DFT results

At the r²SCAN level, Sc3Ni8Ge (space group R3m) shows a mean Bader basin volume (Sc) of 10.4 Å³, a mean Bader basin volume (Ni) of 13.6 Å³ and a mean Bader basin volume (Ge) of 17.2 Å³.